## Al(N(CH3)2)* → Al* + N(CH3)2* on the Mo(321) surface
RPBE//rev-vdW-DF2 results
remark: this method puts whole depositions too far uphill
reaction energy (each species adsorbed separately): -0.46 eV

## reaction hfac* + O* → CF3C(O)CC(CF3)O* + OH* on Ru(0001), hfac: hexafluoroacetylacetonate
RPBE//rev-vdW-DF2 results
remark: not checked against measurements
reaction energy (each species adsorbed separately): 0.54 eV